Calculated properties

We ran r²SCAN+U on TaWO5 [C2/c] and found that its volume is 12 Å³ per atom.
We ran r2SCAN meta-GGA on ordered MgSe0.5S0.5 [Pnma] and found that its volume is 25 Å³ per atom.
When Ti5CuSb3 [P63/mcm] is calculated with r2SCAN meta-GGA, the volume is 17 Å³ per atom.
We ran HSE06 hybrid DFT on K4Mg3ZnP4 [P-42m] and found that its volume is 24 Å³ per atom.
When hafnium tin carbide MAX phase [P63/mmc] is calculated with r2SCAN meta-GGA, the volume is 17 Å³ per atom.
We ran r2SCAN meta-GGA on ThAuIn [F-43m] and found that its volume is 27 Å³ per atom.
When Sr5Cr2N6 [C2/c] is calculated with r2SCAN meta-GGA, the volume is 17 Å³ per atom.
When NdTiO2N [P212121] is calculated with HSE06+D3, the volume is 12 Å³ per atom.